DFT results

MgGa₂GeO₆ in R3, rhombohedral | r²SCAN | electron DOS mass: 0.30 m_0 | lightest principal electron mass: 0.31 m_0 | electron effective mass in the heaviest direction: 0.31 m_0 | interband spacing to the next-higher band at the electron band edge: 3.86 eV | density of states effective mass of holes mdh: 8.00 m_0 | lowest hole effective mass in any crystal direction: 2.56 m_0
ThRhH₆ in R3̄m, rhombohedral | r²SCAN | mass density: 8.16 g/cc | E_hull (compound itself excluded from the hull): -30 meV/atom | E_coh per atom: 3.59 eV atom⁻¹ | density of states at the Fermi level: 0.25 per eV per atom
YCoNiB₂ in I4̄m2, tetragonal | r²SCAN | net magnetic moment μ: 0.00 Bohr magnetons per atom
NaAs₃F₁₀ in P6₃, hexagonal | r²SCAN | maximum thickness-extensional electromechanical coupling k_t²: 7.6 % | largest d33 over all crystal orientations: 19.0 pC/N | piezoelectric coefficient e33 along the direction of its maximum: 0.29 C m⁻² | maximum effective transverse piezoelectric coefficient e31,f: 0.16 C m⁻² | g33,max: 337.4 mV m/N | maximum piezoelectric energy-harvesting FOM (e31,f)²/(ε_0ε_r): 0.4 GPa